| Compound | Symmetry | Case | Method | Remark | Result |
|---|---|---|---|---|---|
| cubic TaKO3 | - | [001], [110] shear strain component = +3.6% | DFT-PBEsol | - | strain energy Es 5.105 meV per atom; shearing stress (τ) 3.591 GPa |
| SnSi4Ge2C | Cm, No. 8 | biaxially strained by -1.5% in the (001) plane | GFN1-xTB (tight binding) | - | strain energy Es 3.702 meV per atom; average of the two in-plane principal stresses (tension taken as positive) -1.516 GPa |
| ZnPbCdMgSe4 | I-4, No. 82 | under uniaxial strain of +2% in the [110] direction | DFT-PBEsol | - | strain energy Es 0.381 meV per atom; uniaxial stress σ (positive in tension) 0.210 GPa |
| In2S3 | Imm2, No. 44 | under uniaxial strain of +2% in the [100] direction, other dimensions fixed | SevenNet-l3i5 (machine-learned potential) | - | strain energy Es 1.975 meV per atom; uniaxial stress σ (positive in tension) 1.113 GPa |
| CdBeSe2 | P-4m2, No. 115 | biaxially strained by +1% in the (001) plane | DFT-r2SCAN | - | strain energy Es 0.990 meV per atom; average of the two in-plane principal stresses (tension taken as positive) 0.774 GPa |
| RbLiZnS2 | C2/c | +3% biaxial strain in the (100) plane | DFT-r2SCAN | - | strain energy Es 7.455 meV per atom; average of the two in-plane principal stresses (tension taken as positive) 1.731 GPa |
| Be2SeTe | I-42d, No. 122 | biaxially strained by +1.5% in the (100) plane | vdW-DF-cx | - | strain energy Es 3.092 meV per atom; average of the two in-plane principal stresses (tension taken as positive) 1.655 GPa |
| rutile-type RuO2 | - | under uniaxial strain of +0.5% in the [100] direction | CHGNet 0.3.0 (machine-learned potential) | - | strain energy Es 0.029 meV per atom; uniaxial stress σ (positive in tension) 0.197 GPa |
| Bi2TmO4Br | P4/mmm, No. 123 | (001) plane strained biaxially by +1.5%, remaining dimensions unchanged | MACE-MPA-0 (machine-learned potential) | - | strain energy Es 5.961 meV per atom; average of the two in-plane principal stresses (tension taken as positive) 3.535 GPa |
| Pd2Ta3 | I4/mmm, No. 139 | (001) plane strained biaxially by +2%, remaining dimensions unchanged | SevenNet-0 (machine-learned potential) | - | strain energy Es 16.54 meV per atom; average of the two in-plane principal stresses (tension taken as positive) 7.362 GPa |
| bismuthinite (Bi2S3) | Pnma, No. 62 | under uniaxial strain of -2.4% in the [001] direction | DFT (LDA) | - | strain energy Es 2.707 meV per atom; uniaxial stress σ (positive in tension) -1.504 GPa |
| ZrMgN2 | I41/amd, No. 141 | (001) plane strained biaxially by -3%, remaining dimensions unchanged | DFT-r2SCAN | - | strain energy Es 39.92 meV per atom; average of the two in-plane principal stresses (tension taken as positive) -19.93 GPa |
| Ga3NAs2 | P3m1, No. 156 | biaxially strained by +2.4% in the (10-10) plane | MACE-MPA-0 (machine-learned potential) | - | strain energy Es 7.710 meV per atom; average of the two in-plane principal stresses (tension taken as positive) 2.638 GPa |
| tetragonal perovskite RuSrO3 | I4/mcm, No. 140 | under uniaxial strain of -2% in the [001] direction | MACE-MPA-0 (machine-learned potential) | - | strain energy Es 1.948 meV per atom; uniaxial stress σ (positive in tension) -2.558 GPa |
| PtSn2Se6 | P-31m, No. 162 | (0001) plane strained biaxially by +1.5%, remaining dimensions unchanged | r²SCAN+rVV10 | - | strain energy Es 5.305 meV per atom; average of the two in-plane principal stresses (tension taken as positive) 2.180 GPa |
| ScInN2 | C2/m | +1.2% uniaxial strain along [001] | DFT-r2SCAN | - | strain energy Es 1.439 meV per atom; uniaxial stress σ (positive in tension) 3.399 GPa |
| Zr3S2Se4 | R3 | -2% uniaxial strain along [0001] | GFN1-xTB (tight binding) | doubtful: it relaxed to a cell whose proportions differ from the given one's by over 8% | strain energy Es 1.418 meV per atom; uniaxial stress σ (positive in tension) -0.955 GPa |
| Pb4S2SeTe | P4mm | +4.5% uniaxial strain along [100], other dimensions held | r²SCAN+SOC | - | strain energy Es 13.41 meV per atom; uniaxial stress σ (positive in tension) 3.045 GPa |
| Y2CS | R3m | -0.75% biaxial strain in the (11-20) plane | MS1 | - | strain energy Es 1.713 meV per atom; average of the two in-plane principal stresses (tension taken as positive) -1.802 GPa |
| face-centered cubic Au | - | under uniaxial strain of +3% in the [001] direction | OFR2 | doubtful: the k-mesh, or the interpolation on it, may be too coarse | strain energy Es 0.683 meV per atom |
| GaInPAs | R3m, No. 160 | biaxially strained by -3% in the (0001) plane | DFT-PBEsol | - | strain energy Es 20.09 meV per atom; average of the two in-plane principal stresses (tension taken as positive) -4.663 GPa |
| Tl2SiSe3 | P-1 | -0.8% biaxial strain in the (001) plane | DFT-r2SCAN | - | strain energy Es 0.422 meV per atom; average of the two in-plane principal stresses (tension taken as positive) -0.267 GPa |
| GaCu2BTe4 | I-4, No. 82 | under uniaxial strain of +0.5% in the [100] direction | SevenNet-l3i5+D3(BJ) (machine-learned potential) | - | strain energy Es 0.056 meV per atom; uniaxial stress σ (positive in tension) 0.183 GPa |
| GaB2P3 | P3m1, No. 156 | (0001) plane strained biaxially by +1.6%, remaining dimensions unchanged | DFT-r2SCAN | - | strain energy Es 6.860 meV per atom; average of the two in-plane principal stresses (tension taken as positive) 4.737 GPa |